{"formula": "Rb3CuSiTe4", "sg": "P212121", "xc": "r2SCAN", "total magnetic moment per atom [μ_B/atom]": 0.00}
{"formula": "Au2In3", "sg": "#164", "xc": "anisotropic Eliashberg theory in r2SCAN", "T_c (anisotropic Eliashberg, r2SCAN) [K]": 1.7}
{"formula": "MoSBr", "sg": "#216", "xc": "r2SCAN", "total magnetic moment per atom [μ_B/atom]": 0.00}
{"formula": "HgZnGeS4 (100) surface", "sg": "#82", "xc": "r2SCAN+rVV10", "γ_surf [J/m2]": 0.46}
{"formula": "Cs5SnAs3", "sg": "#62", "xc": "r2SCAN+rVV10", "bulk modulus [GPa]": 17}
{"formula": "HfW2O8 (001) surface", "sg": "#12", "xc": "r2SCAN", "γ_surf [J/m2]": 0.23}
{"formula": "NaBaCdBi", "sg": "#216", "xc": "r2SCAN+rVV10", "total magnetic moment per atom [μ_B/atom]": 0.00}
{"formula": "HfMo3O8", "sg": "#156", "xc": "r2SCAN", "total magnetic moment per atom [μ_B/atom]": 0.00}